DFT results

| Compound | Symmetry | Functional | Volume [Å³/atom] |
|---|---|---|---|
| SnCs₂Cl₄I₂ | I4/mmm, #139 | r2SCAN | 37 |
| AgBa₅ | P4/mmm, #123 | PET-MAD-S 1.6 (machine-learned potential) | 53 |
| RuMnScSi₂ | I4̄m2, #119 | PBEsol | 15 |
| SnNbTa | I4mm, #107 | r2SCAN | 19 |
| V₂Pb₂SrO₈ | R3̄m, #166 | PBEsol | 14 |
| Zn₃HgS₄ | P3m1, #156 | PBEsol | 21 |
| ZnCdBa₂O₂S₂ | P3m1, #156 | PBEsol | 22 |
| NbP₂ | C2/m, #12 | PBEsol | 16 |
| Al₃Fe₃CuMn | Imm2, #44 | MACE-MPA-0 (machine-learned potential) | 12 |
| Ir₂VNb | P4/mmm, #123 | PBEsol | 15 |
| Cu₃Ni₂Ru | Pm, #6 | PBEsol | 11 |
| CuLaBaS₃ | P2₁/m, #11 | MACE-MPA-0 (machine-learned potential) | 27 |